With WC, we obtain for anti-CdI2-type dititanium oxide an electronic density of states near the Fermi level (within about 0.2 eV) of 0.354 states/eV per atom and a Fermi-surface average of v_F of 3.888 10⁵ m/s.
Calculations on Ti4Ga2CN in P-3m1 with PET-MAD-S 1.6 (machine-learned potential) yield a K_0 of 136 GPa.
Calculations on monoclinic Sn3Mg2O8 in C2/m, #12 with PBEsol+D3(BJ) yield a calculated VBM–CBM gap of 2.44 eV.
With LDA, we obtain for trigonal MoRu2TiN4 in P3m1, #156 an electronic density of states near the Fermi level (within about 0.2 eV) of 0.731 states/eV per atom.
With PBEsol+D3(BJ), we obtain for Au5AgGa in P4/mmm (remark: doubtful) an electronic density of states near the Fermi level (within about 0.2 eV) of 0.348 states/eV per atom.
With BEEF-vdW, we obtain for trigonal V2ZrBaO8 in P-3m1, #164 a G_Hill of 28.55 GPa, a Young's modulus (Voigt–Reuss–Hill average) of 74.25 GPa, an elastic stiffness constant C11 of 122.3 GPa, an elastic stiffness constant C12 of 59.73 GPa and an elastic stiffness constant C13 of 32.40 GPa.
Calculations on Mg4Zn4Se3S5 in P1 with r²SCAN yield an average distance from Se to its 4 nearest neighbors of 2.514 angstrom.
With r2SCANh, we obtain for Ti2Sn2TeS3Se4 in P1 a calculated VBM–CBM gap of 1.26 eV.
With GGA-PBEsol, we obtain for kesterite ZnCu2GeTe4 (remark: without LO-TO splitting) a highest-frequency Γ mode without LO–TO splitting of 211 cm-1.
With GGA-PBEsol, we obtain for Li2MgZnH6 in R3 a mean electronic dielectric constant ε_∞ of 5.082, a direction-averaged n(0) of 2.254 and a double refraction (n_e − n_o) of 0.039.
Calculations on monoclinic GaAlS2Se in Cm, #8 with r²SCAN yield a highest phonon frequency at q = 0 for the cell used in the calculation of 435.6 cm-1.
With HSE06, we obtain for triclinic AuLu3O6 in P-1, #2 (remark: without LO-TO splitting) a highest-frequency Γ mode without LO–TO splitting of 677 cm-1.